Computed values

TaWIr₆ (P4/mmm) was studied in DFT (LDA), where its calculated bandgap equals 0.00 eV.
BaCaAu₂P₂ (P-3m1) was studied in PET-OMAD-S (machine-learned potential) (remark: without LO-TO splitting), where its highest optical phonon frequency at Γ equals 236 cm^-1.
Within PBEsol+D3(BJ), antiperovskite Cu₃ZnN is found to have a calculated bandgap of 0.00 eV.
Within DFT-r2SCAN, RbClF₂ (R-3m) is found to have a static dielectric constant of 5.9.